[transition-state theory on rev-vdW-DF2//r2SCAN+rVV10] α-cristobalite SiO2(101) with single silanols (one OH per surface Si) at 4.9 per nm², reaction O-Sc(C5H5)2* + O3 → O-Sc(C5H5)(C5H5O3)* (oxidant's insertion; following O-H* + ScCp3 → O-Sc(C5H5)2* + CpH; the grafted Sc is bonded to one O and one OH of the surface), 1.63 nm² supercell (remark: not checked against measurements; one determinant describes ozone poorly): log10(rate/s⁻¹) per free site from the gas at 1 Torr, 200 °C = 4.8, log10(rate/s⁻¹) per free site from the gas at 1 Torr, 300 °C = 4.1, log10(rate/s⁻¹) per free site from the gas at 1 Torr, 400 °C = 3.7, log k (base 10, s⁻¹) referenced to the adsorbed state, T = 100 °C = 8.8, log k (base 10, s⁻¹) referenced to the adsorbed state, T = 200 °C = 9.4, log k (base 10, s⁻¹) referenced to the adsorbed state, T = 300 °C = 9.9
[PBE0-D3(BJ)/SMD//B3LYP-D4] Si–Si bond rupture in aqueous medium with NH2O⁻ as the etching species (silicon represented by the cluster SiH2(OH)–SiH3), explicit solvation by 3 further H2O, 1 mol dm⁻³ etchant, by an associative mechanism (remark: this method missed its lab check): Gibbs free energy of the product complex relative to the separated reactants at 25 °C = -86.9 kJ mol⁻¹
[r²SCAN] non-crystalline In–Ga–Zn oxide with [In]:[Ga]:[Zn] = 1:1:2, Zn atom (bonded to 4 O; 3.48 Å from the defect) at an O vacancy with one H 3.7 Å away (charge -1; as H on metal; the missing O was bonded to 2 Ga and 1 Zn; the metals nearest to the vacant site are Zn at 1.4 Å, In at 1.9 Å, Zn at 2.3 Å, Ga at 3.0 Å and Zn at 3.3 Å) (remark: not checked against measurements; a learned potential made the glass; metals trap two of the electrons, and in HSE06 such forms are almost never as stable as charge +1; without the cell's charged background, about 0.2 eV higher per unit of positive charge; with the core hole its sign may differ): initial-state zinc 1s core-electron binding energy minus its mean value in the film without defects = -0.06 eV, initial-state zinc 1s core-electron binding energy minus that of the same atom without the defect = 0.15 eV
[RPBE//rev-vdW-DF2] reaction SiH3N(CH3)2* → N(CH3)2* + SiH3* on Ni-terminated δ-Ni2Si(100) (axes b < a < c) precovered with 2.9 PF3 per nm², supercell area of 1.05 nm² (remark: the layer rearranges into a higher form than its reference, and a lower one may exist; an adsorbed state may be short-lived; it may split as it lands): activation barrier relative to the adsorbed reactant = 0.94 eV
[PBEsol] amorphous solid Ni72Al18N10, melt-quenched, aligned starting moments (remark: a learned potential made the glass): typical dNN(N–N) = 3.39 Å, typical N→Al NN distance = 3.08 Å, typical N→Ni NN distance = 1.83 Å, typical dNN(Al–Al) = 2.90 Å, typical Al→Ni NN distance = 2.35 Å, typical dNN(Ni–Ni) = 2.38 Å
[HSE06-D3(BJ) on r2SCAN+rVV10 geometries] an antiparallel bilayer of CdI2-type ZnBr2 on HfSe2 sliding from AbC AcB to AbC BaC stacking, sites lettered from the bottom, anions in capitals, strained to a common lattice (remark: not checked against measurements): shift in the vacuum electrostatic potential step, Δ(V_above − V_below) = -40.5 mV, out-of-plane 2D switchable polarisation (magnitude of ΔPz/2) = 0.179 pC/m
[r²SCAN] Mo2C in Pbcn, Ag on C's site, rich limits set by the pure elements or spontaneous vacancies, ignoring other compounds (remark: not checked against measurements): solution energy of Ag under Mo-rich conditions, relative to bulk Ag = 6.89 eV, solution energy of Ag under C-rich conditions, relative to bulk Ag = 7.40 eV
[rev-vdW-DF2//r2SCAN+rVV10] five-coordinate site of GaF3(01-12), ligand transfer F* + SOCl2 → Cl* + SOFCl, which hands Cl to a top Ga atom (originally bonded to 5 F), 2.01 nm² supercell (remark: not checked against measurements): energy of the most stable bound configuration located relative to reactants at infinite separation = -1.23 eV
[RPBE on rescaled r2SCAN geometries] AlNb3 in Pm-3n, self-supporting film (orientation (111), thickness 0.64 nm), 9 atomic layers thick, Al-terminated top and bottom, current in the [1-21] direction at 300 K (remark: not checked against measurements): width-normalised Sharvin conductance GSh/W = 3.40 G₀/nm, G_ballistic/A = 0.409 ×10¹⁵ S/m², ballistic conductance per unit area relative to bulk = 0.409, conductivity ratio σ/σ_bulk assuming equal, constant relaxation times = 0.336
[r²SCAN] amorphous In-Ga-Zn oxide (In:Ga:Zn = 1:1:4), O atom (bonded to 1 In, 1 Ga and 2 Zn; 2.81 Å from the defect) at an O vacancy (charge 0; the missing O was bonded to 1 Ga and 2 Zn; nearest metals Ga at 1.5 Å, Zn at 1.7 Å, Zn at 2.2 Å, Zn at 3.1 Å and Zn at 3.2 Å) (remark: such values missed their lab check; a learned potential made the glass; the sign means little, as η is near 1): ¹⁷O quadrupolar coupling constant C_Q = -2.77 MHz, ηQ = 0.91
[r²SCAN] interstitial O near the Al2O3/Si(001) interface, 7.7 Å into the Si from interface 2, the lower (001) face of Si against Al2O3, bonded to 2 Si at charge 0, Fermi level at the VBM of Si, against O2 molecules (remark: one site in one model; not converged with the cell's size; not checked against measurements): defect formation energy in charge state 0 = -2.96 eV
[rev-vdW-DF2] an adlayer of NH3 on Al/Ru-terminated RuAl(110), 1.01 nm² cell: work function Φ at 1.0 nm⁻² = 4.06 eV, Δq_Bader per adsorbate (mean, negative for electron gain) at 1.0 nm⁻² = 0.12 e, work function Φ at 2.0 nm⁻² = 3.36 eV, Δq_Bader per adsorbate (mean, negative for electron gain) at 2.0 nm⁻² = 0.10 e, work function Φ at 3.0 nm⁻² = 2.87 eV, Δq_Bader per adsorbate (mean, negative for electron gain) at 3.0 nm⁻² = 0.07 e
[r²SCAN] amorphous In-Zn oxide (In:Zn = 1:3), Zn atom (bonded to 4 O at 1.94 to 2.05 Å) (the higher in coupling of 2 such), defect-free, quenched sample 5 (remark: such values missed their lab check; a learned potential made the glass): ⁶⁷Zn NQCC (C_Q) = 15.1 MHz, ηQ = 0.64
[r²SCAN] IrSi in Pnma, Cl_i center, lowest-energy site, Cl coordinated by 1 Si and 3 Ir, host Si atoms pushed off their lattice sites, referenced to Cl2 gas (remark: not checked against measurements; the small cell strains the interstitial, raising its energy): solution energy E_sol excluding zero-point energy = 4.76 eV, solution energy E_sol including zero-point energy = 4.81 eV
[ωB97M-V/SMD//B3LYP-D4 with no outer waters] monocation [Zn(C5H10NO2S)(H2O)3]⁺ in water solution, octahedral, singlet, ligand bound by 1 amine N, 1 carboxyl O and 1 thioether S; ligand, in any protonation state: L-methioninate: ligand carboxyl O–Zn Wiberg bond order = 0.12, Zn–N(amine) Wiberg bond index = 0.15, Wiberg bond order from Zn to the ligand's thioether S = 0.15, lowest Zn–H2O bond order (Wiberg) = 0.09, maximum zinc–water bond order (Wiberg) = 0.11
[r2SCAN on HSE06 geometries] alpha-Al2O3 in R-3c, interstitial Ag, charge +2, spin 1/2, about Ci symmetry, nucleus: O with 4 Al at 1.89 to 2.13 Å and 1 Ag at 2.18 Å, 2.18 Å from the atom with the most spin, mean of 2 alike (remark: in a test radical the isotropic part was over 25% off the all-electron value): Fermi contact hyperfine coupling a_iso of ¹⁷O = 6.58 MHz, ¹⁷O anisotropic hfi parameter (A∥ − a)/2 = 0.34 MHz